Simulation summary

Calculations on the FeGaO3(100) surface [#12] (slab: large) with the study of adsorption in HSE06 (starting from r²SCAN's structures) yield a NH3 adsorption energy (HSE06) of -0.64 eV.
Calculations on the Ca2BeZn3P4(0001) surface [#164] with the study of adsorption in HSE06 (starting from r²SCAN's structures) yield a NH3 adsorption energy (HSE06) of -1.05 eV.
Calculations on the In3GaO6(111) surface [#206] (slab: large) with the study of adsorption in HSE06 (starting from r²SCAN's structures) yield a NH3 adsorption energy (HSE06) of -0.82 eV.
With the study of adsorption in HSE06 (starting from r²SCAN+rVV10's structures), we obtain for the NiPtSiP2Se(010) surface [#29] (slab: large) a NH3 adsorption energy (HSE06) of -1.37 eV.